First-principles data

We ran r2SCAN meta-GGA on a magnesium-on-indium substitution in cubic In2O3 (charge state -1, at the In site with 6 O neighbors at 2.18 Å) and found that its O Bader charge (mean of 6 atoms, 2.1 Å from defect centre) is -1.33 e, its In Bader charge (mean of 6 atoms, 3.3 Å from defect centre) is 1.92 e and its In Bader charge (mean of 3 atoms, 3.8 Å from defect centre) is 1.92 e.

When a cubic MgO (100) slab model (rock salt, Fm-3m, 8 cation layers, no substrate) (2×2 supercell, 4 H2O adsorbed on each surface per 35 Å² cell) is calculated with one-shot HSE06 on r2SCAN+rVV10 orbitals and geometries (remark: this method missed its lab check; sensitive to the arrangement of H; the k-mesh can miss a band edge), the depth of the bulk valence band maximum below the average of the two surface vacuum levels is 5.76 eV.

When the gas-phase reaction Zr(NEt2)(OMe)3 → ZrH(OMe)3 + EtN=CHMe is calculated with transition-state theory on CCSD(T)//PBE0-D3(BJ) (remark: not checked against measurements; the saddle lies below the separated products), the log10 of the high-pressure-limit unimolecular rate constant k∞ in s⁻¹ at 200 °C is -5.1, the log10 of the high-pressure-limit unimolecular rate constant k∞ in s⁻¹ at 300 °C is -2.0 and the log10 of the high-pressure-limit unimolecular rate constant k∞ in s⁻¹ at 400 °C is 0.3.

When the etch step *TiF + HF(g) → *TiF-F + H (on 1 OH) (HF splitting its H-F bond; once the site has reacted with 1 HF) on adsorbate-free anatase TiO2(001) (1.28 nm² supercell) is calculated with ωB97M-V//r2SCAN+rVV10 (remark: not checked against measurements; a barrierless path may exist; a lower path may exist), the activation barrier relative to the adsorbed state is 0.91 eV, the apparent activation barrier relative to the separated reactants is 0.20 eV and the transition-state energy relative to the final state, ETS − EFS is 1.12 eV.